Computed values

Formula	Method	Hf–Cl distance in the transition state, breaking bond [Å]	Imaginary frequency of the transition state (magnitude, rigid slab) [cm-1]	net charge on the adsorbate at the saddle point (Bader partitioning) [e]	ZPE correction to the forward barrier [eV]
the reaction Hf(NH2)CpCl2* → Hf(NH2)CpCl* + Cl* on Hf/N-terminated HfN(100)	rev-vdW-DF2	3.40	59	-0.97	-0.02